Calculated properties

r²SCAN+rVV10//rev-vdW-DF2 predicts that the reaction Ru(tmm)(CO)* → Ru(tmm)* + CO* on Ru(10-11) (tmm: trimethylenemethane) (remark: the same calculation in rev-vdW-DF2 missed its lab check) has an activation barrier relative to the adsorbed reactant of 0.22 eV.
r²SCAN+rVV10//rev-vdW-DF2 predicts that the reaction Ni(Me-amd)2* → Ni(Me-amd)* + Me-amd* on Ni-terminated δ-Ni2Si(100) (axes b < a < c) precovered with 6.4 CH3 per nm² (1.57 nm² cell, Me-amd: N,N'-dimethylacetamidinate) (remark: the same calculation in rev-vdW-DF2 missed its lab check on clean surfaces' barriers; the surface itself rearranges; the layer rearranges into a higher form than its reference, and a lower one may exist; the barrier may be too high, as the path starts above the reactants' lowest state; the saddle has no imaginary mode on a rigid slab; DFT didn't follow the whole path; the saddle is mainly another motion than the bond's breaking) has an activation barrier relative to the adsorbed reactant of 0.78 eV.
CCSD(T)//PBE0-D3(BJ) gives the gas-phase reaction Ag(OEt) → AgH + MeCHO (remark: not checked against measurements) an enthalpy change of the reaction at 298 K of 23.2 kJ/mol.
r²SCAN with semicore states predicts that an In atom (bonded to 6 O at 2.08 to 2.41 Å) in amorphous oxide with a metal composition of In:Ga:Zn = 2:1:1 (pristine, quenched model 2) (remark: such values missed their lab check, which had only other elements; a learned potential made the glass) has a QCC C_Q for In-115 of -264 MHz.
B2GP-PLYP-D3(BJ)//ωB97X-D3(BJ) gives the gas-phase reaction e + AlH2(AsH3) → AlH(AsH3) + H⁺ + 2e (remark: not checked against measurements) a thermochemical threshold at 0 K of 15.87 eV.
HSE06 gives near-interfacial H_i defect in an a-Hf0.5Zr0.5O2/a-SiO2 stack (1.3 Å from interface 1 in a-SiO2, bonded to 1 O for q = +1 and to 1 Si for q = -1, E_F at the VBM of a-Hf0.5Zr0.5O2, relative to H2 molecules) (remark: one site in one model; the H stays a proton, with its electrons on the stack's own atoms; not checked against measurements) a formation energy for a defect charge of 0 of 1.86 eV.
PBEsol ΔSCF on r²SCAN+rVV10 geometries gives a surface Mo atom (bonded to 10 Mo, and to Cl and Ta of the adsorbate; 0.1 Å above the adsorbate-free surface's top heavy atom; one of 2 alike) beside the adsorbed product of the step TaCl5 → TaCl4* + Cl* on clean (110) surface of molybdenum (θ = 0.89 nm⁻²) (remark: its lab check passed, but had no case like this; the product may have lower forms) a Mo 3d5/2 core-electron binding energy (CEBE) from E_F on a scale anchored to one measured line of 227.85 eV and a ΔE_B(Mo 3d5/2) relative to the substrate line of -0.04 eV.
ωB97M-V//ωB97X-D3(BJ) gives the breakup of the free negative ion WHF4⁻ into WHF3 and F⁻ fragments (remark: not checked against measurements) a 0 K dissociation energy of 3.92 eV.